PBEsol ΔSCF on r2SCAN+rVV10 geometries gives a surface O atom (bonded to H and 2 Al; donating an H bond to O; 3.4 Å below the adsorbate-free surface's top heavy atom) beside intact adsorbed Ta(NMe2)5 on non-crystalline Al2O3 carrying 7.2 OH per nm² of surface (coverage 0.45 per nm²) (remark: its lab check passed, but had no case like this; one small patch, and a learned potential made the glass; the surface is metastable, as it has a lower form; partly dissociated, with a bond stretched by over 18%; at best metastable, as a reacted form is lower; a bond of the surface opens) a binding energy E_b of the oxygen 1s level with respect to the vacuum level of the surface without adsorbates (calibrated to one measured line) of 536.76 eV and a XPS chemical shift of O 1s from the substrate component of 0.72 eV.
PBEsol ΔSCF on r2SCAN+rVV10 geometries predicts that a surface O atom (bonded to Si, and to Ni of the adsorbate; level with the adsorbate-free surface's top heavy atom) beside the adsorbed product of the step O-Ni(C5H5)* + HCOOH → O-Ni(O2CH)* + CpH (earlier: NiCp2 binds at O-H and loses Cp as CpH) on α-cristobalite SiO2(101) with 4.9 single silanols per nm² (coverage 0.61 per nm²) (remark: its lab check passed, but had no case like this; the product may have lower forms) has a binding energy E_b of the oxygen 1s level with respect to the vacuum level of the surface without adsorbates (calibrated to one measured line) of 536.43 eV and a XPS chemical shift of O 1s from the substrate component of -1.51 eV.
HSE06 ΔSCF on r2SCAN+rVV10 geometries gives an O atom (bonded to C, and to Hf of the surface; accepting an H bond from O) of intact adsorbed HCHO on non-crystalline HfO2 carrying 6.7 OH per nm² of surface (coverage 0.84 per nm²) (remark: its lab check passed, but had no case like this; one small patch, and a learned potential made the glass; at best metastable, as a reacted form is lower; a bond of the surface opens) a binding energy E_b of the oxygen 1s level with respect to the vacuum level of the surface without adsorbates (calibrated to one measured line) of 536.09 eV and a XPS chemical shift of O 1s from the substrate component of 1.74 eV.
r2SCAN ΔSCF on r2SCAN+rVV10 geometries predicts that an O atom (in HO2; bonded to H and O, and to La of the surface; donating an H bond to O) of the adsorbed product of the step OH* + H2O2 → OOH* + H2O on hydroxyl-terminated hexagonal La2O3(0001) with a surface OH density of 10.0 nm⁻² (coverage 0.83 per nm²) (remark: its lab check passed, but had no case like this; one of several forms of this termination; the surface is metastable, as it has a lower form; the product may have lower forms; a little less sure, as it converged slowly) has a binding energy E_b of the oxygen 1s level with respect to the vacuum level of the surface without adsorbates (calibrated to one measured line) of 536.39 eV.
HSE06 ΔSCF on r2SCAN+rVV10 geometries gives a surface O atom (bonded to 3 Zn, and to Si of the adsorbate; 0.1 Å above the adsorbate-free surface's top heavy atom) beside the adsorbed product of the step SiH(NMe2)3 → SiH(NMe2)2* + NMe2* on bare wurtzite ZnO(10-10) surface (coverage 0.75 per nm²) (remark: its lab check passed, but had no case like this; the product may have lower forms) a binding energy E_b of the oxygen 1s level with respect to the vacuum level of the surface without adsorbates (calibrated to one measured line) of 536.80 eV and a XPS chemical shift of O 1s from the substrate component of 1.43 eV.
HSE06 ΔSCF on r2SCAN+rVV10 geometries predicts that an O atom (in CHO2; bonded to C, and to Ga of the surface; one of 2 alike) of reacted HCOOH (split into CHO2 (on Ga) and H (on N)) on bare GaN(10-10) (coverage 1.01 per nm²) (remark: its lab check passed, but had no case like this; other products may be lower) has a binding energy E_b of the oxygen 1s level with respect to the vacuum level of the surface without adsorbates (calibrated to one measured line) of 537.65 eV.
HSE06 ΔSCF on r2SCAN+rVV10 geometries gives a surface O atom (bonded to H and 2 Zr, and to Zr of the adsorbate; level with the adsorbate-free surface's top heavy atom) beside the adsorbed product of the step O-H* + Zr(NEtMe)4 → O-Zr(NEtMe)3* + HNEtMe on OH-terminated m-ZrO2(001) (7.5 bridging OH nm⁻²) (coverage 0.93 per nm²) (remark: its lab check passed, but had no case like this; the product may have lower forms) a binding energy E_b of the oxygen 1s level with respect to the vacuum level of the surface without adsorbates (calibrated to one measured line) of 536.92 eV and a XPS chemical shift of O 1s from the substrate component of 1.87 eV.